Computed values

The reaction N-H* + Ru(tmm)(CO)3 → N-Ru(CO)3(tmm·H)* (Ru(tmm)(CO)3 = tricarbonyl(trimethylenemethane)ruthenium) at a full inhibitor layer of benzotriazole (bound by benzotriazole + NH2* → C6H4N3* + NH3; 3.4 per nm²), less one molecule per cell, on amorphous Si3N4 with 4.3 NH2 and 4.3 NH per nm² (1.16 nm² cell) was studied in HSE06-D3(BJ)//r2SCAN+rVV10 (remark: not checked against measurements; from a constrained structure, not a true saddle; its edge-sharing tetrahedra may be unusually reactive; one patch of a glass that a learned potential made; the slab has a lower form; the true top may be higher), where its ΔE‡ relative to the separated reactants equals 0.75 eV, its ΔE‡ (from the adsorbed state) equals 1.50 eV and its transition-state energy difference between the inhibited and uninhibited surfaces (inhibited − uninhibited, each at its best site) equals 0.40 eV.

Within optB88-vdW//r2SCAN+rVV10, the reaction [C2H6N]* + Ru(EtCp)(dmpd) → dmpd* + [C2H6N]Ru(EtCp) (Ru(EtCp)(dmpd) = (2,4-dimethylpentadienyl)(ethylcyclopentadienyl)ruthenium) at a full inhibitor layer of bis(dimethylamino)dimethylsilane (bound by SiMe2(NMe2)2 → SiC4H12N* + C2H6N*; 1.1 per nm²) on clean (100) surface of TiN (in-plane cell area 1.78 nm²) (remark: not checked against measurements; a higher saddle may lie on the way; a structure isn't fully relaxed; from a constrained structure, not a true saddle; the true top may be higher) is found to have a ΔE‡ relative to the separated reactants of 2.95 eV.

The reaction [C5H7O2]* + Mo(cht)(CO)3 → [C5H7O2]Mo(cht)(CO)2* + CO (Mo(cht)(CO)3 = tricarbonyl(cycloheptatriene)molybdenum) at a full inhibitor layer of acetylacetone (enol) (bound by Hacac + OH* → C5H7O2* + H2O; 3.6 per nm²) on OH-terminated amorphous Al2O3 (7.2 OH nm⁻²) (in-plane cell area 1.11 nm²) was studied in HSE06-D3(BJ)//r2SCAN+rVV10 (remark: not checked against measurements; an unconfirmed saddle; one patch of a glass that a learned potential made; the slab has a lower form), where its ΔE‡ relative to the separated reactants equals 1.04 eV and its ΔE‡ (from the adsorbed state) equals 1.76 eV.

The reaction O-[C5H13O2Si]* + Ru(EtCp)2 → O-Ru(EtCp)* + [C5H13O2Si]EtCp* (Ru(EtCp)2 = bis(ethylcyclopentadienyl)ruthenium) at a full inhibitor layer of trimethoxy(propyl)silane (bound by Si(nPr)(OMe)3 + H* → SiC5H13O2* + CH4O; 2.3 per nm²), less one molecule per cell, on monoclinic ZrO2(-111), hydroxylated (4.5 bridging OH per nm²) (in-plane cell area 1.33 nm²) was studied in ωB97M-V//r2SCAN+rVV10 (remark: not checked against measurements), where its ΔE‡ relative to the separated reactants equals 2.90 eV, its ΔE‡ (from the adsorbed state) equals 4.29 eV and its ΔEr for forming the adsorbed products from the non-interacting reactants equals 2.81 eV.

Within HSE06-D3(BJ)//r2SCAN+rVV10, the reaction [C2H2O2]H* + RuO4 → [C2H2O2]ORuO2(OH)* at a full inhibitor layer of acetic acid (bound by AcOH + OH* → C2H3O2* + H2O; 0.7 per nm²) on methylated amorphous SiO2 (a model of SiOCH), with 2.8 Si-CH3 and 1.4 OH per nm² (1.45 nm² cell) (remark: not checked against measurements; its electronic state is in doubt; one patch of a glass that a learned potential made; the slab may have a lower form) is found to have a ΔE‡ relative to the separated reactants of 0.75 eV and a ΔE‡ (from the adsorbed state) of 1.42 eV.

The reaction Ti(NMe2)4 → Ti(NMe2)3* + NMe2* (Ti(NMe2)4 = tetrakis(dimethylamido)titanium) at a full inhibitor layer of aniline (bound by aniline → C6H6N* + ½ H2; 1.9 per nm²) on bare Ru(0001) slab (in-plane cell area 1.57 nm²) was studied in optB88-vdW//r2SCAN+rVV10 (remark: not checked against measurements; from a constrained structure, not a true saddle), where its ΔE‡ relative to the separated reactants equals 0.51 eV, its ΔE‡ (from the adsorbed state) equals 1.61 eV and its transition-state energy difference between the inhibited and uninhibited surfaces (inhibited − uninhibited, each at its best site) equals 2.79 eV.

Within optB88-vdW//r2SCAN+rVV10, the reaction [C5H7O2]* + Hf(NEtMe)4 → NEtMe* + [C5H7O2]Hf(NEtMe)3* (Hf(NEtMe)4 = tetrakis(ethylmethylamido)hafnium) at a full inhibitor layer of acetylacetone (enol) (bound by Hacac → C5H7O2* + ½ H2; 2.7 per nm²) on bare W(110) slab (in-plane cell area 1.48 nm²) (remark: not checked against measurements; from a constrained structure, not a true saddle) is found to have a ΔE‡ relative to the separated reactants of 4.04 eV and a ΔE‡ (from the adsorbed state) of 5.13 eV.

Within r2SCAN+rVV10, the reaction Zr(NMe2)4 → ZrC8H24N4(H)* (in which the surface's O-H bond parts, with what it took from the surface in brackets; Zr(NMe2)4 = tetrakis(dimethylamido)zirconium) on OH-terminated amorphous HfO2 (6.7 OH nm⁻²) (in-plane cell area 1.19 nm²) (remark: this method missed its lab check on barriers; from a constrained structure, not a true saddle; one patch of a glass that a learned potential made) is found to have a ΔE‡ relative to the separated reactants of -2.43 eV.

Within r2SCAN+rVV10, the reaction MoCl5 → MoCl4* + Cl* at a full inhibitor layer of 3-hexyne (bound by hexyne → C6H9* + ½ H2; 3.4 per nm²) on bare Co(0001) slab (in-plane cell area 1.47 nm²) (remark: not checked against measurements; from a constrained structure, not a true saddle) is found to have a ΔE‡ relative to the separated reactants of -1.50 eV.